Calculated properties

## a-InGaZnO (In:Ga:Zn = 3:1:1), O atom (neighbours Ga at 1.91 Å (which has 5 O), In at 2.07 Å (5 O), In at 2.15 Å (6 O)), defect-free quenched configuration #5
LAK ΔSCF on r²SCAN geometries results
remark: not checked against measurements; a learned potential made the glass
core-level O 1s binding-energy shift (relative to its element's mean in the defect-free film): -0.29 eV

## hydroxylated (0001) slab of hexagonal La2O3 (OH coverage: 10.0 nm⁻²), surface O atom (bonded to 2 H and La; donating an H bond to O; 0.1 Å above the adsorbate-free surface's top heavy atom) beside intact adsorbed acetylacetone (enol), areal coverage of 0.83 per square nanometer
r²SCAN ΔSCF on r²SCAN+rVV10 geometries results
remark: its lab check passed, but had no case like this; one of several forms of this termination; the surface is metastable, as it has a lower form; the substrate's O line converged slowly; at best metastable, as a reacted form is lower; a bond of the surface opens; a little less sure, as it converged slowly
core-level O 1s binding-energy shift (relative to the substrate's own line): 4.88 eV
final-state (screening) part of the O 1s shift (relative to the substrate's own line): 2.19 eV